Simulation summary

We ran PBE+D3(BJ) on rock-salt strontium sulfide (001) (14.9 Å thick film) and found that its computed Eg^dir is 2.847 eV. Measurements on bulk SrS (NaCl structure, Fm-3m) find a smallest direct gap of 4.83 eV (2 K, at X). We ran PET-MAD-S 1.6 (machine-learned potential) on Hg2Zn3S4Se [R3m] and found that its Hill shear modulus is 22.05 GPa, its modulus of elasticity (Hill average) is 59.21 GPa, its elastic stiffness c11 is 89.60 GPa, its elastic stiffness c12 is 47.88 GPa, its elastic stiffness c13 is 43.39 GPa and its elastic stiffness c33 is 119.4 GPa. When the (0001) surface of alpha-Ga2O3 [R-3c] (6.7 Å film) is calculated with revPBE, the electron affinity (EA) is 3.81 eV. When Ga2O3 (β) is measured, the electron affinity is 4 eV (bulk). When α-diplatinum silicide (100) (7.9 Å thick film) is calculated with SevenNet-l3i5 (machine-learned potential) (remark: doubtful), the surface energy is 1.14 J/m^2. When BiSbSe2Te [#160] is calculated with optB86b-vdW (remark: doubtful: it includes the strain energy of another functional's geometry), the formation energy is -0.25 eV atom⁻¹. When Cl5K4Na [#87] is calculated with MACE-MPA-0 (machine-learned potential), the formation energy is -2.01 eV atom⁻¹. We ran HSEsol on a neutral Ga monovacancy in GaSb (gallium antimonide) (cell size N_atoms = 32) and found that its net spin magnetization integrated over the cell is 3 μ_B and its maximum atom-resolved spin moment is 0.196 μ_B. When Hg2SeTe [P3m1] is calculated with SCAN (remark: doubtful: it includes the strain energy of another functional's geometry), the formation energy is -0.17 eV atom⁻¹.